DFT results

YScIn2N4 [C2/m], neutral Cu interstitial, 32-atom cell, from the pure elements by HSE06 (remark: doubtful: it includes the strain energy of another functional's geometry) -> E$_{form}$ 5.0 eV
Y$_{10}$Sn$_{3}$As$_{3}$ [P$\bar{6}$2m], neutral As-on-Sn antisite (As$_{Sn}$), 32-atom cell, from the pure elements by LDA (remark: doubtful: it includes the strain energy of another functional's geometry) -> E$_{form}$ -0.7 eV
In$_{2}$Al$_{3}$PAs$_{4}$ [I$\bar{4}$m2], neutral As self-interstitial (As$_{i}$), 30-atom cell, from the pure elements by LDA (remark: doubtful: it includes the strain energy of another functional's geometry) -> E$_{form}$ 2.4 eV
Cs$_{3}$Li$_{3}$As$_{2}$ [R$\bar{3}$m], neutral Cs vacancy (V$_{Cs}$) (18-fold site), 32-atom cell, from the pure elements by r2SCAN+rVV10 (remark: doubtful: it includes the strain energy of another functional's geometry) -> E$_{form}$ 2.0 eV
CrFe$_{2}$Pt$_{9}$ [P4/mmm], neutral Cr-on-Pt antisite (Cr$_{Pt}$) (site 2 of 4), 48-atom cell, from the pure elements by SevenNet-l3i5 (machine-learned potential) (remark: not the ground state) -> E$_{form}$ 0.4 eV
Sr2RhZn [R3m], neutral Sr vacancy (site 2 of 2), 28-atom cell, from the pure elements by r2SCAN+SOC -> E$_{form}$ 2.2 eV
Ta13Nb3 [Amm2], neutral Ta vacancy (site 2 of 7), 32-atom cell, Nb-rich by HSE06 (remark: doubtful: it includes the strain energy of another functional's geometry) -> E$_{form}$ 2.8 eV
ZrRh$_{2}$Cu [P4/mmm], neutral C interstitial (C$_{i}$), 32-atom cell, from the pure elements by r2SCAN+SOC (remark: doubtful: it includes the strain energy of another functional's geometry) -> E$_{form}$ -0.6 eV
PdAuBi$_{6}$ [R$\bar{3}$], neutral Bi-on-Au antisite (Bi$_{Au}$), 32-atom cell, from the pure elements by PET-OMAD-S (machine-learned potential) -> E$_{form}$ 0.5 eV
Nb$_{2}$AlSb$_{3}$ [P$\bar{4}$m2], neutral Al-on-Sb antisite (Al$_{Sb}$) (8-fold site), 24-atom cell, from the pure elements by LDA (remark: doubtful: it includes the strain energy of another functional's geometry) -> E$_{form}$ 0.2 eV
In$_{8}$Se$_{7}$S [P3m1], neutral S-on-Se antisite (S$_{Se}$) (site 7 of 7), 48-atom cell, from the pure elements by LDA (remark: doubtful: it includes the strain energy of another functional's geometry) -> E$_{form}$ -0.2 eV
Cs$_{2}$Sb [Pnma], neutral Cs vacancy (V$_{Cs}$) (11-fold site), 48-atom cell, Cs-rich by TM (remark: doubtful: it includes the strain energy of another functional's geometry) -> E$_{form}$ 1.2 eV